crystal	space group	theory	volume [Å³ per atom]
GdCsSe$_2$	No. 166	DFT-PBE	33.8